Simulation summary

Crystal, Symmetry, System, experiment, Functional, Remark, Result
Nb2Si3C3Sn2, "P3m1, trigonal", -, -, rev-vdW-DF2, -, ΔE_f 0.41 eV atom⁻¹
GeSi2, P3m1, -1% uniaxial strain along [0001], -, PBE, -, calculated energy gap 0.53 eV
KBiSn2O6, Amm2, +2% uniaxial strain along [010], -, HSE06@PBE, -, calculated E_g (direct) 3.292 eV
Zr3Si3N8, "R3, rhombohedral", "-4.5% biaxial strain in the (0001) plane, other dimensions held", -, PBEsol, -, average electron effective mass 1.16 m_0
ordered W0.5Mo0.5SSe, -, "sheet, +0.75% biaxial strain in its plane", -, HSE06@PBE, -, EA 3.72 eV
niobium rhenium boride (NbReB), "Fmmm, orthorhombic", +3% uniaxial strain along [001], -, PBE, -, electronic density of states near the Fermi level (within about 0.2 eV) 0.680 states/eV per atom; E_strain 13.06 meV/atom; uniaxial stress σ (positive in tension) 11.06 GPa
titanium tungsten silicide (TiWSi4), "Amm2, orthorhombic", -1.2% uniaxial strain along [001], -, r2SCAN, -, electronic density of states near the Fermi level (within about 0.2 eV) 0.492 states/eV per atom; E_strain 1.030 meV/atom; uniaxial stress σ (positive in tension) -2.272 GPa
barium titanium oxide (BaTiO3), "Amm2, orthorhombic", -, "BaTiO3 (tetragonal, P4mm): smallest direct gap = 3.05 eV (single crystal, 298 K, from k^2 extrapolation, optical absorption edge)", HSE06, -, calculated E_g (direct) 3.993 eV
aluminum hafnium zirconium carbide (Al4HfZrC5), "R3m, rhombohedral", at 4.5 GPa, -, BLYP, -, electronic density of states near the Fermi level (within about 0.4 eV) 0.150 states/eV per atom
ordered ZnS0.5Se0.5, "P3m1, trigonal", -, -, HSE06@PBE, -, calculated energy gap 2.41 eV
ordered SnS1.5Te0.5, "Ima2, orthorhombic", -, -, PBE, -, cell length a 7.890 Å; b lattice parameter 10.77 Å; c lattice constant 7.553 Å; mass per unit volume 4.775 g/cm^3; average nearest-neighbour interatomic distance 2.658 Å
rock-salt LiCl, -, at 1.5 GPa, "LiCl (NaCl structure, Fm-3m) at ambient pressure: band gap = 9.5 eV (approximate value)", r2SCAN, -, calculated E_g (direct) 7.719 eV
NbZrSi2O8, "I-4m2, tetragonal", -, -, WC, doubtful, electronic density of states near the Fermi level (within about 0.4 eV) 0.248 states/eV per atom
CdI2-type MgI2, P-3m1, -, -, PBE+rVV10L, -, calculated energy gap 3.49 eV
Ge2InSbTe5, Cm, on the lattice of Ge2BiSbTe5, -, PBEsol, -, average nearest-neighbour interatomic distance 2.838 Å; average of the 6 shortest interatomic distances from the In site 3.028 Å
WSnS2Te2, Imm2, -, -, PBEsol, -, electronic density of states near the Fermi level (within about 0.4 eV) 0.450 states/eV per atom